Calculated properties

orthorhombic LiSb$_{3}$O$_{4}$Br$_{2}$ (Amm2) | HSE06 | calculated E$_{g}$^dir: 3.50 eV | calculated band gap in the presence of spin-orbit coupling: 2.43 eV | calculated min. direct gap (incl. SOC): 3.42 eV
triclinic C$_{12}$H$_{10}$Cl$_{2}$N$_{2}$ (P$\bar{1}$) | r2SCAN+rVV10 | nearest-neighbour C–H distance: 1.08 Å | nearest-neighbour C–N distance: 1.31 Å | C–C nearest-neighbor distance: 1.37 Å | nearest-neighbour C–Cl distance: 1.73 Å
triclinic C$_{18}$H$_{15}$BrNO$_{3}$P (P$\bar{1}$) | r2SCAN+rVV10 | average Bader volume of C: 11.3 Å³ | average Bader volume of H: 6.3 Å³ | average Bader volume of P: 3.0 Å³ | average Bader volume of O: 15.4 Å³ | average Bader volume of N: 14.8 Å³ | average Bader volume of Br: 36.7 Å³
hexagonal MnLa$_{4}$OSe$_{6}$ (P6$_{3}$mc) | r2SCAN | La 5d electron count per atom (filled states): 1.6 | centre of gravity of the occupied La 5d states with respect to the top of the valence band: -2.75 eV | La 4f electron count per atom (filled states): 0.2 | centre of gravity of the occupied La 4f states with respect to the top of the valence band: -1.81 eV | Mn 3d electron count per atom (filled states): 5.3 | centre of gravity of the occupied Mn 3d states with respect to the top of the valence band: -2.93 eV